Task: estimate the r2SCAN+rVV10 result for the band of the Si-O stretch of OH bonded to Si (mixed with the motion of the slab's own bonds; the higher in wavenumber of 2 such; 3 modes per cell) at the reacting site before the step O-Hf(C5H5)2Cl* + H2O → O-Hf(C5H5)2(OH)* + HCl (earlier: HfCp2Cl2 binds at O-H and loses Cl as HCl) on α-cristobalite SiO2(101) with 4.9 single silanols per nm² (1.6 nm² cell) (remark: such values missed their lab check in r2SCAN+rVV10).
Answer: harmonic wavenumber of the band's lowest mode 943 cm-1, harmonic wavenumber of the band's highest mode 975 cm-1, harmonic wavenumber (as seen by a field normal to the surface) 948 cm-1 and harmonic wavenumber (as seen by a field parallel to the surface) 958 cm-1